DFT results

## NH<sub>3</sub>-aided aqueous reaction of water with the SiGe model cluster Ge(SiH<sub>3</sub>)(OH)<sub>2</sub>-SiH<sub>3</sub> that breaks the Ge–Si bond, 3 further explicit waters, etchant at 1 mol/L, associative path
ωB97M-V/SMD//B3LYP-D4 results
remark: this method missed its lab check; ωB97M-V's barriers for Ge and SiGe are far above those from measured etch rates
gas-phase electronic contribution to ΔG‡ at 25 °C: 71.0 kJ/mol
solvation contribution to the Gibbs free energy of activation (implicit solvent, 25 °C): -15.2 kJ/mol
zero-point energy contribution to the Gibbs free energy of activation at 25 °C: -2.5 kJ/mol
ΔH‡_thermal (25 °C, excl. ZPE): -2.9 kJ/mol
−TΔS contribution to ΔG‡ at 25 °C: 61.0 kJ/mol

## H<sub>3</sub>O⁺-assisted hydrolysis of SiH<sub>2</sub>(GeH<sub>3</sub>)–GeH<sub>3</sub> (a cluster mimicking SiGe) at the Si–Ge bond in water, 3 further explicit waters, etchant at 1 mol/L, direct path with no adduct
ωB97M-V/SMD//B3LYP-D4 results
remark: this method missed its lab check; probably too high, as the hydronium must stay beside the bond; ωB97M-V's barriers for Ge and SiGe are far above those from measured etch rates
gas-phase electronic contribution to ΔG‡ at 25 °C: 220.4 kJ/mol
solvation contribution to the Gibbs free energy of activation (implicit solvent, 25 °C): -113.3 kJ/mol
zero-point energy contribution to the Gibbs free energy of activation at 25 °C: 1.1 kJ/mol
ΔH‡_thermal (25 °C, excl. ZPE): -4.5 kJ/mol
−TΔS contribution to ΔG‡ at 25 °C: 61.8 kJ/mol

## cleavage of the Si-O bond in the HSQ model cluster SiH<sub>3</sub>-OSiH<sub>3</sub> by aqueous F⁻, 3 further explicit waters, etchant at 1 mol/L, associative path
ωB97M-V/SMD//B3LYP-D4 results
remark: this method missed its lab check; rough, as its top isn't a saddle
gas-phase electronic contribution to ΔG‡ at 25 °C: -50.3 kJ/mol
solvation contribution to the Gibbs free energy of activation (implicit solvent, 25 °C): 56.5 kJ/mol
zero-point energy contribution to the Gibbs free energy of activation at 25 °C: 7.3 kJ/mol
ΔH‡_thermal (25 °C, excl. ZPE): -3.1 kJ/mol
−TΔS contribution to ΔG‡ at 25 °C: 57.7 kJ/mol

## aqueous-phase Ge–F scission of Ge(OH)<sub>3</sub>-F by the OH⁻ ion, 3 further explicit waters, etchant at 1 mol/L, associative path
ωB97M-V/SMD//B3LYP-D4 results
remark: this method missed its lab check
gas-phase electronic contribution to ΔG‡ at 25 °C: 15.9 kJ/mol
solvation contribution to the Gibbs free energy of activation (implicit solvent, 25 °C): 12.3 kJ/mol
zero-point energy contribution to the Gibbs free energy of activation at 25 °C: -6.8 kJ/mol
ΔH‡_thermal (25 °C, excl. ZPE): -3.2 kJ/mol
−TΔS contribution to ΔG‡ at 25 °C: 7.4 kJ/mol

## wet-etch step in which aqueous H<sub>2</sub>PO<sub>4</sub>⁻ breaks the Ti-O bond of the TiO<sub>2</sub> cluster model Ti(OH)<sub>3</sub>-OTi(OH)<sub>3</sub>, 3 further explicit waters, etchant at 1 mol/L, a path on which the metal first binds the new group
ωB97M-V/SMD//B3LYP-D4 results
remark: this method missed its lab check; the metal has fewer neighbors than in many solids, so may react far more easily than its film; the metal may hold too few waters; ωB97M-V's barriers on metals are below measured ones; forms with a further bridge, which can be much lower, were left out
gas-phase electronic contribution to ΔG‡ at 25 °C: 130.5 kJ/mol
solvation contribution to the Gibbs free energy of activation (implicit solvent, 25 °C): -61.6 kJ/mol
zero-point energy contribution to the Gibbs free energy of activation at 25 °C: -11.6 kJ/mol
ΔH‡_thermal (25 °C, excl. ZPE): -4.3 kJ/mol
−TΔS contribution to ΔG‡ at 25 °C: 7.3 kJ/mol

## the aqueous cleavage of the Si-O bond of SiF3-OSiH3 (a cluster model of SiO2) by F⁻, 3 further explicit waters, etchant at 1 mol/L, associative path
ωB97M-V/SMD//B3LYP-D4 results
remark: this method missed its lab check; rough, as its top isn't a saddle
gas-phase electronic contribution to ΔG‡ at 25 °C: -33.8 kJ/mol
solvation contribution to the Gibbs free energy of activation (implicit solvent, 25 °C): 15.3 kJ/mol
zero-point energy contribution to the Gibbs free energy of activation at 25 °C: 8.6 kJ/mol
ΔH‡_thermal (25 °C, excl. ZPE): -0.1 kJ/mol
−TΔS contribution to ΔG‡ at 25 °C: 56.2 kJ/mol

## Ga–N bond cleavage in Ga(OH)<sub>2</sub>(H<sub>2</sub>O)-NHGa(OH)<sub>2</sub>(H<sub>2</sub>O) (a cluster model of GaN) by NH<sub>3</sub> in aqueous solution, 3 further explicit waters, etchant at 1 mol/L, a path on which the metal first binds the new group
ωB97M-V/SMD//B3LYP-D4 results
remark: this method missed its lab check; the metal has fewer neighbors than in many solids, so may react far more easily than its film; the metal may hold too few waters; ωB97M-V's barriers on metals are below measured ones; forms with a further bridge, which can be much lower, were left out
gas-phase electronic contribution to ΔG‡ at 25 °C: 22.6 kJ/mol
solvation contribution to the Gibbs free energy of activation (implicit solvent, 25 °C): 37.1 kJ/mol
zero-point energy contribution to the Gibbs free energy of activation at 25 °C: -3.9 kJ/mol
ΔH‡_thermal (25 °C, excl. ZPE): -1.5 kJ/mol
−TΔS contribution to ΔG‡ at 25 °C: 2.8 kJ/mol

## Si-H bond cleavage in SiH(GeH<sub>3</sub>)F-H (SiGe cluster model) by aqueous HF<sub>2</sub>⁻, 3 further explicit waters, etchant at 1 mol/L, associative path
ωB97M-V/SMD//B3LYP-D4 results
remark: this method missed its lab check
gas-phase electronic contribution to ΔG‡ at 25 °C: -33.6 kJ/mol
solvation contribution to the Gibbs free energy of activation (implicit solvent, 25 °C): 40.8 kJ/mol
zero-point energy contribution to the Gibbs free energy of activation at 25 °C: 1.3 kJ/mol
ΔH‡_thermal (25 °C, excl. ZPE): 2.1 kJ/mol
−TΔS contribution to ΔG‡ at 25 °C: 46.9 kJ/mol

## aqueous cleavage of the Si-Si bond of Si(BH3⁻)(SiH3)(OH)-SiH3 (a cluster model of silicon with boron) by OH⁻, 3 further explicit waters, etchant at 1 mol/L, associative path
ωB97M-V/SMD//B3LYP-D4 results
remark: this method missed its lab check; continuum solvation is poor at so high a charge
gas-phase electronic contribution to ΔG‡ at 25 °C: 196.5 kJ/mol
solvation contribution to the Gibbs free energy of activation (implicit solvent, 25 °C): -195.0 kJ/mol
zero-point energy contribution to the Gibbs free energy of activation at 25 °C: 13.6 kJ/mol
ΔH‡_thermal (25 °C, excl. ZPE): -3.7 kJ/mol
−TΔS contribution to ΔG‡ at 25 °C: 62.2 kJ/mol

## the aqueous cleavage of the Ge-Si bond of GeH2(OH)-SiH3 (a cluster model of SiGe) by water, 3 further explicit waters, in pure water, direct path with no adduct
ωB97M-V/SMD//B3LYP-D4 results
remark: this method missed its lab check; ωB97M-V's barriers for Ge and SiGe are far above those from measured etch rates
gas-phase electronic contribution to ΔG‡ at 25 °C: 215.3 kJ/mol
solvation contribution to the Gibbs free energy of activation (implicit solvent, 25 °C): -84.7 kJ/mol
zero-point energy contribution to the Gibbs free energy of activation at 25 °C: -1.1 kJ/mol
ΔH‡_thermal (25 °C, excl. ZPE): -0.3 kJ/mol
−TΔS contribution to ΔG‡ at 25 °C: 39.2 kJ/mol

## combined attack of H<sub>3</sub>PO<sub>4</sub>(aq) and H<sub>3</sub>O⁺(aq) that cleaves the Si–N bond in silicon nitride modeled as the cluster Si(OH)<sub>3</sub>-N(SiH<sub>3</sub>)<sub>2</sub>, 3 further explicit waters, etchant at 1 mol/L, its parts already together, associative path
ωB97M-V/SMD//B3LYP-D4 results
remark: this method missed its lab check; ωB97M-V's Si-N barriers are far below those from measured etch rates
gas-phase electronic contribution to ΔG‡ at 25 °C: -76.3 kJ/mol
solvation contribution to the Gibbs free energy of activation (implicit solvent, 25 °C): 57.8 kJ/mol
zero-point energy contribution to the Gibbs free energy of activation at 25 °C: 10.5 kJ/mol
ΔH‡_thermal (25 °C, excl. ZPE): -1.4 kJ/mol
−TΔS contribution to ΔG‡ at 25 °C: 59.4 kJ/mol

## NH<sub>2</sub>O⁻ attack on cluster-modeled low-k organosilicate (Si(CH<sub>3</sub>)(OH)<sub>2</sub>-OSiH<sub>3</sub>) in water with Si-O bond rupture, 3 further explicit waters, etchant at 1 mol/L, associative path
ωB97M-V/SMD//B3LYP-D4 results
remark: this method missed its lab check
gas-phase electronic contribution to ΔG‡ at 25 °C: 29.4 kJ/mol
solvation contribution to the Gibbs free energy of activation (implicit solvent, 25 °C): 16.9 kJ/mol
zero-point energy contribution to the Gibbs free energy of activation at 25 °C: 2.7 kJ/mol
ΔH‡_thermal (25 °C, excl. ZPE): -3.9 kJ/mol
−TΔS contribution to ΔG‡ at 25 °C: 10.8 kJ/mol

## aqueous oxidation of the Si-Ge bond of Si(GeH3)(OH)2-GeH3 (a cluster model of SiGe) by peracetic acid with HF, 3 further explicit waters, etchant at 1 mol/L, its parts already together, multistep oxidation
ωB97M-V/SMD//B3LYP-D4 results
remark: this method missed its lab check; ωB97M-V's barriers for Ge and SiGe are far above those from measured etch rates
gas-phase electronic contribution to ΔG‡ at 25 °C: 17.2 kJ/mol
solvation contribution to the Gibbs free energy of activation (implicit solvent, 25 °C): -2.2 kJ/mol
zero-point energy contribution to the Gibbs free energy of activation at 25 °C: 7.4 kJ/mol
ΔH‡_thermal (25 °C, excl. ZPE): -2.2 kJ/mol
−TΔS contribution to ΔG‡ at 25 °C: 61.3 kJ/mol

## wet-chemical oxidation of the Si-H bond in a Si(SiH<sub>3</sub>)<sub>2</sub>(OH)-H cluster representing silicon by aqueous HO<sub>2</sub>⁻, 3 further explicit waters, etchant at 1 mol/L, multistep oxidation
ωB97M-V/SMD//B3LYP-D4 results
remark: this method missed its lab check
gas-phase electronic contribution to ΔG‡ at 25 °C: 47.8 kJ/mol
solvation contribution to the Gibbs free energy of activation (implicit solvent, 25 °C): 13.1 kJ/mol
zero-point energy contribution to the Gibbs free energy of activation at 25 °C: -4.9 kJ/mol
ΔH‡_thermal (25 °C, excl. ZPE): -2.7 kJ/mol
−TΔS contribution to ΔG‡ at 25 °C: 8.9 kJ/mol

## wet-etch step in which aqueous HF<sub>2</sub>⁻ breaks the Ge-Si bond of the SiGe cluster model GeH(SiH<sub>3</sub>)(OH)-SiH<sub>3</sub>, 3 further explicit waters, etchant at 1 mol/L, direct path with no adduct
ωB97M-V/SMD//B3LYP-D4 results
remark: this method missed its lab check; ωB97M-V's barriers for Ge and SiGe are far above those from measured etch rates
gas-phase electronic contribution to ΔG‡ at 25 °C: 19.3 kJ/mol
solvation contribution to the Gibbs free energy of activation (implicit solvent, 25 °C): 69.4 kJ/mol
zero-point energy contribution to the Gibbs free energy of activation at 25 °C: 0.9 kJ/mol
ΔH‡_thermal (25 °C, excl. ZPE): 2.1 kJ/mol
−TΔS contribution to ΔG‡ at 25 °C: 47.5 kJ/mol

## aqueous-phase oxidation of SiH<sub>2</sub>(GeH<sub>3</sub>)-GeH<sub>3</sub> (a model cluster for SiGe) with H<sub>2</sub>O<sub>2</sub> at the Si-Ge bond, 3 further explicit waters, etchant at 1 mol/L, multistep oxidation
ωB97M-V/SMD//B3LYP-D4 results
remark: this method missed its lab check; ωB97M-V's barriers for Ge and SiGe are far above those from measured etch rates
gas-phase electronic contribution to ΔG‡ at 25 °C: 68.5 kJ/mol
solvation contribution to the Gibbs free energy of activation (implicit solvent, 25 °C): 11.0 kJ/mol
zero-point energy contribution to the Gibbs free energy of activation at 25 °C: -2.5 kJ/mol
ΔH‡_thermal (25 °C, excl. ZPE): -0.5 kJ/mol
−TΔS contribution to ΔG‡ at 25 °C: 52.4 kJ/mol